Computed values

Within HSE06, the CdMgTe₂(001) surface [I-42d, tetragonal] (Mg (out of MgCd) termination above 2 Te, from the bulk band edges) is found to have an ionization potential of 7.0 eV.
Within r2SCAN+rVV10, the GaGeSb(01-11) surface [P-3m1, trigonal] (GaGeSb termination above GaGeSb) is found to have an isotropic part of the surface stress tensor (positive for tension) of 0.7 N/m.
A substitutionally disordered alloy of Ga₀.₂₅In₀.₇₅Se [P6₃/mmc, hexagonal] was studied in r2SCAN+rVV10, where its mean separation between nearest-neighbor indium atoms equals 2.77 Å, its mean In–Ga NN distance equals 2.63 Å, its mean In–Se NN distance equals 2.64 Å, its mean separation between nearest-neighbor gallium atoms equals 2.49 Å and its mean Ga–Se NN distance equals 2.47 Å.
N(O) in Zr₃HfO₈ [P1, triclinic] (site 1a at 0.34 0.36 0.4) was studied in r2SCAN with HSE06 band edges (remark: further charges may be stable), where its charge-state transition level (−/0) referenced to the VBM equals 2.17 eV and its charge-state transition level (−/0) under the CBM equals 3.37 eV.
Sn on In's site next to a vacancy of In in InGaZnO4 [P2/m] (an ordered alloy) was studied in HSE06 (remark: shallow levels aren't counted), where its lowest stable charge state q_min equals -2 e.
Within HSE06, Hᵢ in InAgGeTe₄ [I-4, tetragonal] is found to have a charge-state transition level (−/+) referenced to the VBM of 0.94 eV and a charge-state transition level (−/+) under the CBM of 0.41 eV.
Within HSE06, the (Hf(Si) + S(O)) complex in α-quartz SiO₂ (remark: Hf_Si–S_O(+3) may not be converged; S_O(+2) may not be converged; the host may rearrange around S_O(+2)) is found to have a binding energy for Fermi level at the valence band maximum (positive means attraction) of 2.54 eV.
Within HSE06, C on O's site next to Si on Ga's site in beta-Ga2O3 [C2/m] (remark: shallow levels aren't counted) is found to have a lowest stable charge state q_min of -1 e.